TiNiCu<sub>2</sub>(100) surface [P4/nmm, tetragonal], 9.2 Å thick film
functional: TM
density of electronic states g(E) within roughly 0.2 eV on either side of the Fermi level: 0.711 states/eV per atom

Co<sub>4</sub>ZnGa<sub>3</sub>(110) surface [P4/mmm, tetragonal], 10.0 Å thick film
functional: DFT (LDA)
density of electronic states g(E) within roughly 0.2 eV on either side of the Fermi level: 0.918 states/eV per atom

CaTl<sub>3</sub>(111) surface [Pm-3m, cubic], 22.0 Å thick film
functional: r2SCAN+SOC
density of electronic states g(E) within roughly 0.2 eV on either side of the Fermi level: 0.479 states/eV per atom

SrLa<sub>2</sub>(110) surface [I4/mmm, tetragonal], 7.9 Å thick film
functional: DFT-r2SCAN
density of electronic states g(E) within roughly 0.2 eV on either side of the Fermi level: 1.456 states/eV per atom